compound & symmetry & method & result & observed \\
\hline
TlAg4Se3 & P4/mmm & r²SCAN & theoretical density 7.65 g/cm³; formation energy ΔEcp relative to the most competing phases 28 meV per atom; density of states at the Fermi energy 0.47 per eV per atom & - \\
orthorhombic yttrium(III) fluoride & - & r²SCAN & theoretical density 5.06 g/cm³; cohesive energy per atom 6.18 eV atom⁻¹ & density 5.069 g/cm³ (orthorhombic YF3 type, X-ray density, X-ray diffraction), cohesive energy 6.14 eV per atom (heats of formation) \\
LiNbN2 & R-3m & r²SCAN & theoretical density 5.10 g/cm³; formation energy ΔEcp relative to the most competing phases 42 meV per atom; cohesive energy per atom 5.50 eV atom⁻¹ & - \\
Ti3NbIr2 & P4/mmm & r²SCAN & theoretical density 11.03 g/cm³; formation energy ΔEcp relative to the most competing phases 77 meV per atom; cohesive energy per atom 6.45 eV atom⁻¹; density of states at the Fermi energy 0.80 per eV per atom & - \\
D019 MgCd3 & P63/mmc & r²SCAN & theoretical density 7.14 g/cm³; formation energy ΔEcp relative to the most competing phases -4 meV per atom; cohesive energy per atom 1.29 eV atom⁻¹; density of states at the Fermi energy 0.28 per eV per atom & - \\
AlSbO4 (aluminium antimonate) & Cmmm & r²SCAN & theoretical density 5.77 g/cm³; formation energy ΔEcp relative to the most competing phases 8 meV per atom; cohesive energy per atom 5.22 eV atom⁻¹ & - \\
AgIn3P2Se2 & P-4m2 & r²SCAN+rVV10 & theoretical density 5.26 g/cm³; formation energy ΔEcp relative to the most competing phases 12 meV per atom; cohesive energy per atom 3.37 eV atom⁻¹ & - \\
Sc8Te & I4/mmm & r²SCAN+rVV10 & theoretical density 3.78 g/cm³; formation energy ΔEcp relative to the most competing phases 133 meV per atom; cohesive energy per atom 4.21 eV atom⁻¹; density of states at the Fermi energy 0.89 per eV per atom & - \\
YInO3 & P63cm & r²SCAN & theoretical density 5.97 g/cm³; formation energy ΔEcp relative to the most competing phases 4 meV per atom; cohesive energy per atom 5.87 eV atom⁻¹ & - \\
Nb3MoSe8 & R3m & r²SCAN+rVV10 & theoretical density 6.37 g/cm³; formation energy ΔEcp relative to the most competing phases 15 meV per atom; cohesive energy per atom 4.92 eV atom⁻¹ & - \\
CuCrAs2S6 & C2/c & r²SCAN+rVV10 & theoretical density 3.78 g/cm³; formation energy ΔEcp relative to the most competing phases 159 meV per atom; cohesive energy per atom 3.53 eV atom⁻¹ & - \\
NaCd2InTe4 & I-42m & r²SCAN+rVV10 & theoretical density 5.03 g/cm³; formation energy ΔEcp relative to the most competing phases 25 meV per atom; cohesive energy per atom 2.64 eV atom⁻¹ & - \\
Ag3BiTe4 & P-1 & r²SCAN+rVV10 & theoretical density 7.93 g/cm³; formation energy ΔEcp relative to the most competing phases 36 meV per atom; cohesive energy per atom 2.85 eV atom⁻¹ & - \\
CuIn3P2Te2 & P-4m2 & r²SCAN+rVV10 & theoretical density 5.46 g/cm³; formation energy ΔEcp relative to the most competing phases 12 meV per atom; cohesive energy per atom 3.35 eV atom⁻¹ & - \\
KLiSe & P4/nmm & r²SCAN & theoretical density 2.84 g/cm³; formation energy ΔEcp relative to the most competing phases -48 meV per atom; cohesive energy per atom 3.06 eV atom⁻¹ & - \\
PtGa26As27 & F-43m & r²SCAN & theoretical density 5.45 g/cm³; formation energy ΔEcp relative to the most competing phases 39 meV per atom; cohesive energy per atom 3.33 eV atom⁻¹; density of states at the Fermi energy 0.12 per eV per atom & - \\